Simulation summary

Calculations on the reaction Ge-Se + H2O → Ge-OH + H-Se of one molecule with one Ge-Se bond in amorphous GeSe network (at a single Ge–Se bond (length 2.4 Å) picked for a low-lying product, the Ge attacked having 4 Se bonded and the Se leaving having 2 Ge, angled 94° to the bond, prior to the molecule arriving) with r2SCAN+rVV10 (remark: a learned potential made the glass) yield a Bader charge of the attacked Ge of 0.96 e and a Bader charge of the leaving Se of -0.45 e.